cubic CuS$_{2}$(110)/hexagonal WS$_{2}$(0001) was studied in r²SCAN+rVV10, where its minimum interfacial distance equals 2.91 Å and its interfacial dipole equals 0.17 eV.

Within r²SCAN+rVV10, Ag(111) on ZrO2(111) (baddeleyite structure) is found to have an interlayer distance at the interface of 2.20 Å.

Within r²SCAN+rVV10, a film of CoAl(110) on C49-structured TiSi$_{2}$(001) is found to have an interface separation energy of 3.35 J m⁻², an interfacial work of adhesion (bounded above by 2γ of the metal) of 3.35 J m⁻², a Young's contact angle of 75 degrees and an interlayer distance at the interface of 1.64 Å.

the junction between β-AlIn$_{x}$Ga$_{1-x}$O$_{3}$ (x = 0.25) and β-Al$_{1.25}$In$_{0.5}$Ga$_{0.25}$O$_{3}$, (001) orientation, at the in-plane lattice constant of β-Al$_{1.25}$In$_{0.5}$Ga$_{0.25}$O$_{3}$ was studied in a dielectric-dependent hybrid + spin-orbit coupling, where its conduction band offset (β-Al$_{1.25}$In$_{0.5}$Ga$_{0.25}$O$_{3}$ relative to β-AlIn$_{0.25}$Ga$_{0.75}$O$_{3}$) equals -0.100 eV, its computed energy gap of β-AlIn$_{0.25}$Ga$_{0.75}$O$_{3}$ equals 5.645 eV and its computed energy gap of β-Al$_{1.25}$In$_{0.5}$Ga$_{0.25}$O$_{3}$ equals 5.581 eV.

orthorhombic InBr(111)/trigonal Hf$_{2}$N$_{2}$S(0001) was studied in r²SCAN+rVV10, where its work of separation per unit area equals 0.55 J m⁻², its minimum interfacial distance equals 2.38 Å and its interfacial dipole equals -0.49 eV.

Within r²SCAN+rVV10, orthorhombic RuB$_{2}$(001)/cubic CdSe(110) is found to have a minimum interfacial distance of 2.40 Å and an interfacial dipole of -1.21 eV.

Tl(0001) on Ti2N(111) (anti-rutile structure) was studied in r²SCAN+rVV10, where its interface separation energy equals 1.44 J m⁻², its interfacial work of adhesion (bounded above by 2γ of the metal) equals 0.94 J m⁻², its Young's contact angle equals 0 degrees and its interlayer distance at the interface equals 2.50 Å.

Within r²SCAN+rVV10 with HSE06 band edges, monolayer PbI2 on Ag(100) (remark: this method failed a lab check: a barrier's change between two contacts, against spectra) is found to have an E$_{F}$ − E$_{v}$ at the interface of 2.848 eV.

Within r2SCAN, Si_In at the Au(001)/InP(001) interface (0.72 × 10¹⁴ atoms per square centimeter) (remark: a nearly equal site gives another shift; the reference site may not be converged; an idealized interface; this method failed its lab check on Si and Ge) is found to have a dopant energy at the interface relative to that in bulk InP of -0.66 eV.

Fd-3m Bi2Ir2O7(111) on R-3m RbSmO2(0001) was studied in r²SCAN+rVV10 (remark: this method failed a lab check: work of separation), where its work of separation per unit area equals 0.71 J m⁻².

the a-Ba$_{0.7}$Zr$_{0.3}$O$_{1.3}$/Si interface was studied in r2SCAN (remark: a learned potential made the glass; this method failed its lab check), where its dielectric film density equals 5.016 g cm⁻³ and its high-frequency dielectric constant of the insulator equals 3.474.

Within r²SCAN with HSE06 band edges, largely disordered Cr$_{3}$Ca deposited on a-HfO$_{2}$ (remark: a learned potential made the glass; doubtful) is found to have an E$_{F}$ − E$_{v}$ at the interface of 4.432 eV.

crystalline MoRe deposited on a-Al$_{2}$O$_{3}$, interfacial oxygen 4.5 nm⁻² was studied in r2SCAN (remark: a learned potential made the glass; this method failed its lab check), where its eWF equals 4.546 eV.

tetragonal ZrO$_{2}$(101)/1L SnS$_{2}$ was studied in r²SCAN+rVV10 (remark: this method missed its lab check), where its out-of-plane electronic dielectric constant of the film equals 5.11.

Within HSE06, F as an interstitial at the interface of In0.5Al0.5P on In0.5Ga0.5P(001) (1.55×10¹⁴ per cm²) is found to have an energy difference, bulk interstitial in In$_{0.5}$Ga$_{0.5}$P minus principal interface site of 0.68 eV, an energy difference, interfacial interstitial minus principal interface site of 0.00 eV and an energy difference, bulk interstitial in In$_{0.5}$Al$_{0.5}$P minus principal interface site of 0.05 eV.

Within r²SCAN+rVV10 with HSE06 band edges, La(111) on La2O3(0001) (A-type sesquioxide structure) is found to have an E$_{c}$ − E$_{F}$ at the interface of 0.86 eV.

a film of Ba(110) on V-terminated VB$_{2}$(0001) was studied in r²SCAN+rVV10, where its interface separation energy equals 2.03 J m⁻², its interfacial work of adhesion (bounded above by 2γ of the metal) equals 0.80 J m⁻², its Young's contact angle equals 0 degrees and its interlayer distance at the interface equals 2.84 Å.

Cu as an interstitial at the interface of In0.5Al0.5P on In0.5Ga0.5P(001) (1.55×10¹⁴ per cm²) was studied in r2SCAN, where its energy difference, bulk interstitial in In$_{0.5}$Ga$_{0.5}$P minus principal interface site equals 0.13 eV, its energy difference, interfacial interstitial minus principal interface site equals 0.00 eV and its energy difference, bulk interstitial in In$_{0.5}$Al$_{0.5}$P minus principal interface site equals -0.01 eV.

a trigonal Mg$_{3}$Sb$_{2}$(10$\bar{1}$1)/tetragonal Ba$_{2}$HfS$_{4}$(110) heterostructure was studied in r²SCAN+rVV10 with HSE06 band edges, where its valence band offset (Mg$_{3}$Sb$_{2}$ relative to Ba$_{2}$HfS$_{4}$) equals 2.07 eV and its conduction band offset (Mg$_{3}$Sb$_{2}$ relative to Ba$_{2}$HfS$_{4}$) equals 0.97 eV.

Sc$_{5}$Si$_{3}$ in contact with Si(111), with Ga segregation was studied in r2SCAN, where its interfacial energy equals 0.65 J m⁻².

Within r²SCAN+rVV10, Pnma SrZrO3(001) on Ia-3d Y3Al5O12(110) is found to have a minimum interfacial distance of 1.71 Å.

Within r²SCAN+rVV10 with HSE06 band edges, PtSe2 on WTe2 is found to have a conduction band offset (PtSe$_{2}$ relative to WTe$_{2}$) of -0.388 eV.

tetragonal CdZnTe$_{2}$(100) [zincblende (110)]/monoclinic PbTi$_{3}$O$_{7}$(100) was studied in r²SCAN+rVV10, where its work of separation per unit area equals 0.29 J m⁻², its minimum interfacial distance equals 2.26 Å and its interfacial dipole equals 0.83 eV.

Within r²SCAN+rVV10, tetragonal InGaAs$_{2}$(001) [zincblende (100)]/cubic MgS(100) is found to have a work of separation per unit area of 0.38 J m⁻², a minimum interfacial distance of 2.54 Å and an interfacial dipole of 0.92 eV.